* ε-TaN (P-62m), -1.5% isotropic strain within the (0001) plane: PBEsol DOS within ~0.2 eV of E<sub>F</sub> 0.095 states/eV per atom, elastic strain energy 11.76 meV atom⁻¹, half-trace of the in-plane stress tensor (compression negative) -10.92 GPa
* VWS2Se2, 2D sheet: r²SCAN (remark: doubtful: the average over energy may be far from the value at the Fermi level itself, and can even change the other way) DOS within ~0.2 eV of E<sub>F</sub> 0.432 states/eV per atom